Computed values

formula & symmetry & method & remark & result \\
\hline
Ba5Ag2In & I4/mcm & DFT (r2SCAN) & - & 5p orbital population per In atom (occupied states) 3.5; In 5p-band center vs. EF (occupied states) -0.82 eV \\
CaCuSn2 & Cmcm & DFT (r2SCAN) & - & reflectance (λ = 450 nm) 59 %; reflectance (λ = 550 nm) 52 %; reflectance (λ = 633 nm) 53 %; reflectance (λ = 650 nm) 54 % \\
Cu4CoGe2S7 & C2 & DFT (r2SCAN) & - & 4p orbital population per Ge atom (occupied states) 2.2; 3p orbital population per S atom (occupied states) 4.7; mean energy of the filled sulfur 3p states measured from the valence band edge -4.45 eV \\
L12 Mg3In & Pm-3m & DFT (r2SCAN) & metallic, and in good metals electrons carry most of the heat & electron thermal conductivity ke at 300 K (WF law) 120 W/mK; Pugh's ratio B/G 1.88; longitudinal sound velocity 4.66 km s⁻¹; sound velocity vT (shear mode) 2.60 km s⁻¹; mean acoustic wave velocity 2.90 km s⁻¹; Debye temperature θD 307 K; amorphous limit of the lattice thermal conductivity 0.69 W/mK \\
BaIrPdIn2 & P4/nmm & DFT (r2SCAN) & - & average net Bader charge per Ba atom 1.30 e; average net Bader charge per Ir atom -1.37 e; average net Bader charge per Pd atom -0.75 e; average net Bader charge per In atom 0.41 e \\
Y3Ni7B2 & P63/mmc & DFT (r2SCAN) & - & interband contribution to ε2 at 3 eV 13; interband contribution to ε2 at 5 eV 6.9 \\
Y2PdPtGa4 & Amm2 & DFT (r2SCAN) & - & DOS(EF) 0.36 per eV per atom \\
Li2MnPuSe4 & P2/m & DFT (r2SCAN) & - & average volume per atom 21.8 Å3/atom \\